Simulation summary

[DFT-PBEsol] AlInScN3 (space group P3m1), neutral Sc-on-Al antisite (site 2 of 2), 36-atom supercell: mean outward relaxation of the nearest neighbours around the defect = 0.137 Å, largest host-atom relaxation distance = 0.170 Å
[DFT-r2SCAN] Fe5Ti4Zr (space group P4/mmm), neutral vacant Zr site, 40-atom supercell (remark: doubtful: the result may have an error that comes from the set-up or the analysis): mean outward relaxation of the nearest neighbours around the defect = -0.009 Å
[DFT-r2SCAN] Al2Pt3Ca (space group P6/mmm), neutral vacant Pt site, 36-atom supercell: mean outward relaxation of the nearest neighbours around the defect = -0.022 Å, largest host-atom relaxation distance = 0.106 Å
[DFT-r2SCAN] Y2SbTe (space group R-3m), neutral vacant Sb site, 28-atom supercell: mean outward relaxation of the nearest neighbours around the defect = -0.006 Å, largest host-atom relaxation distance = 0.033 Å
[DFT-HSE06] Mn2Na3SbO6 (space group C2/m), neutral vacant Sb site, 48-atom supercell: mean outward relaxation of the nearest neighbours around the defect = 0.316 Å, largest host-atom relaxation distance = 0.514 Å
[DFT-r2SCAN] TaTi3Ge2Si6 (space group C222), neutral Si-on-Ge antisite, 24-atom supercell: mean outward relaxation of the nearest neighbours around the defect = -0.023 Å, largest host-atom relaxation distance = 0.047 Å
[DFT-r2SCAN] Ga8AsSb7 (space group Amm2), neutral As-on-Sb antisite (site 1 of 4), 32-atom supercell: mean outward relaxation of the nearest neighbours around the defect = -0.132 Å, largest host-atom relaxation distance = 0.145 Å
[DFT-r2SCAN] Pt4Y2GeSi3 (space group P-4m2), neutral vacant Si site (4-fold site), 30-atom supercell: mean outward relaxation of the nearest neighbours around the defect = 0.066 Å, largest host-atom relaxation distance = 0.103 Å
[DFT-r2SCAN] AlGa4Co (space group I4/mcm), neutral Al-on-Co antisite, 24-atom supercell: mean outward relaxation of the nearest neighbours around the defect = 0.130 Å, largest host-atom relaxation distance = 0.137 Å
[DFT-r2SCAN] NiPdCo2 (space group I-4m2), neutral vacant Co site (site 2 of 2), 32-atom supercell: mean outward relaxation of the nearest neighbours around the defect = -0.019 Å, largest host-atom relaxation distance = 0.049 Å
[DFT-r2SCAN] BaMgAsH (space group P4/nmm), neutral H vacancy, 32-atom cell: mean outward relaxation of the nearest neighbours around the defect = 0.036 Å, largest host-atom relaxation distance = 0.037 Å
[DFT-r2SCAN] ZnRh5Mg4 (space group P4/mmm), neutral vacant Zn site, 40-atom supercell: mean outward relaxation of the nearest neighbours around the defect = -0.110 Å, largest host-atom relaxation distance = 0.130 Å
[DFT-r2SCAN] Ti3Sr2BaO9 (space group P4/mmm), neutral vacant Sr site, 30-atom supercell (remark: doubtful: the cell's symmetry or starting geometry may have kept it from a lower structure): mean outward relaxation of the nearest neighbours around the defect = 0.046 Å, largest host-atom relaxation distance = 0.102 Å
[DFT-HSE06] In2Li2SiS6 (space group Cc), neutral vacant In site (site 2 of 2), 44-atom supercell: mean outward relaxation of the nearest neighbours around the defect = -0.341 Å, largest host-atom relaxation distance = 1.721 Å
[DFT-r2SCAN] TaFe4Al3 (space group P4/mmm), neutral Al vacancy (next to 5 Al, 8 Fe and 1 Ta), 32-atom cell (remark: doubtful): mean outward relaxation of the nearest neighbours around the defect = -0.101 Å, largest host-atom relaxation distance = 0.349 Å
[DFT-r2SCAN] Ag2Cu2Al (space group P3m1), neutral Al-on-Cu antisite (site 2 of 4), 40-atom cell: mean outward relaxation of the nearest neighbours around the defect = 0.031 Å, largest host-atom relaxation distance = 0.079 Å
[DFT-HSE06] MgZn3SeTe3 (space group Pmm2), neutral Te vacancy (next to 4 Zn), 32-atom cell: mean outward relaxation of the nearest neighbours around the defect = -0.052 Å, largest host-atom relaxation distance = 0.905 Å
[DFT-r2SCAN] Ni3Cu4 (space group I4/mmm), neutral Ni vacancy (next to 8 Cu and 4 Ni), 35-atom cell: mean outward relaxation of the nearest neighbours around the defect = -0.021 Å, largest host-atom relaxation distance = 0.038 Å
[DFT-r2SCAN] Mo5W5Ge6 (space group P1), neutral W-on-Mo antisite (6-fold site), 32-atom supercell: mean outward relaxation of the nearest neighbours around the defect = 0.011 Å, largest host-atom relaxation distance = 0.017 Å
[DFT-r2SCAN] TiK2S3 (space group C2/c), neutral vacant S site (3-fold site), 24-atom supercell: mean outward relaxation of the nearest neighbours around the defect = 0.431 Å, largest host-atom relaxation distance = 1.310 Å
[DFT-r2SCAN] Sc5Si2Bi (space group Fmmm), neutral vacant Bi site, 32-atom supercell: mean outward relaxation of the nearest neighbours around the defect = -0.024 Å, largest host-atom relaxation distance = 0.043 Å
[r²SCAN+D3(BJ)] In5Ga3Te3Se5 (space group P1), neutral Te vacancy (site 3 of 3), 32-atom cell: mean outward relaxation of the nearest neighbours around the defect = -0.149 Å, largest host-atom relaxation distance = 0.599 Å
[DFT-r2SCAN] YScPt4Al2 (space group P-6m2), neutral Al-on-Y antisite, 32-atom cell: mean outward relaxation of the nearest neighbours around the defect = -0.065 Å, largest host-atom relaxation distance = 0.178 Å
[DFT-r2SCAN] Hf2Pt2InBi (space group I-42d), neutral Bi-on-Hf antisite, 24-atom cell: mean outward relaxation of the nearest neighbours around the defect = 0.063 Å, largest host-atom relaxation distance = 0.138 Å
[DFT-r2SCAN] VPO4F (space group P-1), neutral vacant P site, 28-atom supercell: mean outward relaxation of the nearest neighbours around the defect = 0.190 Å, largest host-atom relaxation distance = 0.301 Å
[DFT-r2SCAN] Co2PtCu4Al3 (space group P3m1), neutral Cu-on-Co antisite (11-fold site), 30-atom cell: mean outward relaxation of the nearest neighbours around the defect = 0.008 Å, largest host-atom relaxation distance = 0.068 Å
[DFT-r2SCAN] InSc5N6 (space group Pmmm), neutral vacant N site (site 2 of 4), 24-atom supercell: mean outward relaxation of the nearest neighbours around the defect = 0.032 Å, largest host-atom relaxation distance = 0.095 Å
[DFT-r2SCAN] ZnSc3N (space group Imma), neutral Zn-on-N antisite, 30-atom supercell: mean outward relaxation of the nearest neighbours around the defect = 0.232 Å, largest host-atom relaxation distance = 0.430 Å
[HSE06+D3] Sb4SeTe5 (space group Cm), neutral vacant Te site (site 1 of 5), 30-atom supercell: mean outward relaxation of the nearest neighbours around the defect = -0.132 Å, largest host-atom relaxation distance = 0.420 Å
[DFT-r2SCAN] In2Au4Sb (space group P2_1/m), neutral vacant Au site (7-fold site), 28-atom supercell: mean outward relaxation of the nearest neighbours around the defect = -0.099 Å, largest host-atom relaxation distance = 0.324 Å
[DFT-HSE06] HCuOF (space group P2_1/c), neutral vacant F site, 32-atom supercell: mean outward relaxation of the nearest neighbours around the defect = -0.002 Å, largest host-atom relaxation distance = 0.476 Å
[DFT-r2SCAN] Hf5ScN5 (space group P-1), neutral vacant Hf site (site 3 of 3), 33-atom supercell: mean outward relaxation of the nearest neighbours around the defect = 0.113 Å, largest host-atom relaxation distance = 0.142 Å